compound  space group  case  method  remark  result
bcc Fe  Im-3m  Be on Fe's site  RPBE  this method missed its lab check  diagonal component of the isotropic elastic dipole tensor, P11 = P22 = P33 (positive for lattice expansion) -1.2 eV
a free-standing (100) film of 6 cation layers cut from β (C2/m) Ga2O3  -  indexed on a 12.2 × 3.0 × 5.8 Å cell, 2×1 cell, with 1 H2O taken up on each face per 35 Å² cell  r2SCAN+rVV10  the same calculation in HSE06 missed its lab check; sensitive to the arrangement of H; the k-mesh can miss a band edge  ionisation energy I from bulk Ev (mean of top and bottom faces) 6.55 eV
amorphous MoO3 with 4.1 × 10¹⁴ OH/cm² (model of Mo native oxide)  -  tricarbonyl(trimethylenemethane)ruthenium adsorbed on a full inhibitor layer of (dimethylamino)trimethylsilane (bound by SiMe3(NMe2) + H* → SiC3H9* + C2H7N; 2.7 per nm²), cell footprint 1.46 nm²  r2SCAN+rVV10  not checked against measurements; one patch of a glass that a learned potential made  non-dissociative adsorption energy (negative if bound) -0.51 eV
gas-phase dissociative electron attachment e⁻ + AlH3(OMe2) → AlH2(OMe2) + H⁻  -  -  ωB97M-V//ωB97X-D3(BJ)  not checked against measurements  reaction threshold energy from thermochemistry at 0 K 3.06 eV
wurtzite ZnO with Be on 33.3% of the cation sites  -  stress-free, one quasi-random Zn32Be16O48 cell, single domain  HSE06  the same calculation in r2SCAN+rVV10 missed its lab check  piezoelectric charge constant d33 6.5 pm/V; piezoelectric charge constant d31 -3.5 pm/V; piezoelectric charge constant d15 -5.7 pm/V; clamped-film piezoelectric coefficient d33,f along c 3.61 pm/V
bare Ta(110)  -  ordered monolayer of the thiol C6H6S (R-SH → RS* + ½ H2, R = phenyl), 3.72 molecules per nm², 2 per cell  rev-vdW-DF2  not checked against measurements; a packing with broken molecules is lower, so the layer may not last  energy of reaction per attached molecule starting from the unfunctionalised substrate and the gas (negative if downhill) -3.19 eV; grafting energy per unit area from the vapour onto the ungrafted surface (negative = favourable) -11.9 eV/nm²
bare CoSi2(111), ending in a Si-Co-Si trilayer  -  surface Co atom (bonded to 7 Si, and to N of the adsorbate; 0.2 Å below the adsorbate-free surface's top heavy atom) beside intact adsorbed N2, coverage 0.91 per nm²  r2SCAN on r2SCAN+rVV10 geometries  -  ground-state QTAIM charge of Co -0.47 e; atoms-in-molecules (AIM) charge on Co with the core vacancy present and its charge counted -0.31 e
bare Ru(0001)  -  reaction HfCp2Cl2 → C10H9Cl2Hf* + H* (by C-H scission; HfCp2Cl2 = dichlorobis(cyclopentadienyl)hafnium) at a full inhibitor layer of butanethiol (bound by BuSH → C4H9S* + ½ H2; 5.7 per nm²), 1.57 nm² cell, gas at 10 Pa  transition-state theory on optB88-vdW//r2SCAN+rVV10  not checked against measurements; a surface atom is drawn up, over an unknown barrier; from a constrained structure, not a true saddle; the final products' energy is unknown; the inhibitors move aside, over an unknown barrier; with estimated vibrations  log10 of the site-normalized net reaction rate in s⁻¹ at 150 °C, with competing channels neglected -73.1; log10 of the site-normalized net reaction rate in s⁻¹ at 250 °C, with competing channels neglected -59.4; log10 of the site-normalized net reaction rate in s⁻¹ at 350 °C, with competing channels neglected -50.1
amorphous indium gallium zinc oxide with an atomic ratio of In:Ga:Zn = 4:2:3  -  O atom (neighbours Zn at 2.04 Å (which has 4 O), In at 2.16 Å (5 O), In at 2.25 Å (5 O), In at 2.27 Å (6 O); 2.88 Å from the defect) at an O vacancy (charge 0; the missing O was bonded to 2 In and 2 Ga; nearest metals Ga at 1.5 Å, Ga at 1.9 Å, In at 2.4 Å, In at 2.5 Å and Zn at 3.5 Å)  r2SCAN with half a core hole  such values missed their lab check; a learned potential made the glass; it may ionize in a larger cell  oxygen K-edge absorption threshold shift ΔE relative to the same atom in the absence of the defect -0.24 eV; O K-edge XAS centroid shift vs. the same atom in the defect-free structure -0.21 eV
CCCC* → 2 C2* on Al/Sc-terminated Al3Sc(111)  -  -  harmonic transition-state theory on RPBE//rev-vdW-DF2  the surface itself rearranges  log10(k_rev/s⁻¹) at 300 °C, per site at unit coverages 1.3
OH-covered a-InGaZnO4 with 6.9 OH nm⁻²  -  reaction O-Zr(NEtMe)3* + H2O → O-Zr(NEtMe)2(OH)* + HNEtMe (co-reactant's ligand exchange; following O-H* + Zr(NEtMe)4 → O-Zr(NEtMe)3* + HNEtMe; the grafted Zr is bonded to one O and one OH of the surface), cell cross-section 1.16 nm² parallel to the surface  r2SCAN+rVV10  one patch of a glass that a learned potential made  zero-point correction to Ea from the adsorbed state -0.07 eV; difference in zero-point energy between the transition state and the separated reactants 0.04 eV; change in zero-point energy on adsorption, before reaction 0.11 eV; zero-point vibrational energy (ZPVE) correction to the reaction energy between separated reactants and separated products 0.15 eV
a free-standing (101) film of 16 cation layers cut from polar orthorhombic (Pca21) ZrO2  -  polar axis c, bare, faces named by its polarization as cut  one-shot HSE06 on r2SCAN+rVV10 orbitals and geometries  not checked against measurements; the film left that phase as it relaxed, and what it became depends on the search; the k-mesh can miss a band edge  ionisation energy of the positively polarised face 7.16 eV; ionization energy of the negative polar surface 7.16 eV; electron affinity χ of the positively poled surface 1.96 eV; EA (negative polar face) 1.96 eV; calculated energy band gap (counting any surface states) 5.20 eV
atomic H adsorbed on Al/Ir-terminated IrAl(110) precovered with 3.9 Al per nm²  -  1.02 nm² of surface per periodic cell  RPBE//rev-vdW-DF2  the same calculation in rev-vdW-DF2 missed its lab check on clean surfaces  reaction energy of formation from gaseous H2 -0.62 eV; change in adsorbate binding energy from the clean surface (positive = weakened, negative = strengthened) -0.11 eV
interstitial N in the Rh(111) subsurface  -  weakest-bound of 6 N_ads per cell (10.6 nm⁻²) taken to its lowest-energy site with depth between 2.15 and 4.3 Å, the rest remaining N_ads  rev-vdW-DF2  this method missed its lab check on pure metals; reference state: metastable, as a structure with two adatoms bonded lies lower  energy relative to the N adatom 0.31 eV
ordered Hf0.5Zr0.5O2  Cmmm  Cr incorporated on the Hf sublattice  HSE06  -  dNN(Cr–O) at q = +2 1.65 Å; Cr dopant offset from the lattice site at q = +2 0.26 Å; dNN(Cr–O) at q = +1 1.65 Å; Cr dopant offset from the lattice site at q = +1 0.22 Å; dNN(Cr–O) at q = 0 1.92 Å; Cr dopant offset from the lattice site at q = 0 0.01 Å
Cl–Si(100)(2×1) with one Si–Cl bond per dimer atom  -  N atom (in C8H24N4Zr; bonded to 2 C and Zr; one of 3 alike) of reacted Zr(NMe2)4 (split into C6H18ClN3Zr (with Cl from the slab, with no bond to the surface) and C2H6N (on Si)), 0.85 nm⁻² coverage  r2SCAN+rVV10  other products may be lower  N-C bond distance 1.45 Å; N-Zr bond distance 2.04 Å; vertical distance above the highest heavy atom of the adsorbate-free surface 2.8 Å